DFT results

Crystal, Space group, System, Functional, Result
orthorhombic C11H10Cl2N4OZn, Fdd2, -, r2SCAN and r2SCAN+rVV10, max. polar LO freq. 3412 cm^-1
orthorhombic BaLa2O4, Cmcm, holes, HSE06 + SOC, "Seebeck coefficient (1e+18 cm⁻³ doping, 300 K) 727 μV K⁻¹; Seebeck coefficient (1e+19 cm⁻³ doping, 300 K) 529 μV K⁻¹; Seebeck coefficient (1e+20 cm⁻³ doping, 300 K) 332 μV K⁻¹; Seebeck coefficient (1e+21 cm⁻³ doping, 300 K) 145 μV K⁻¹"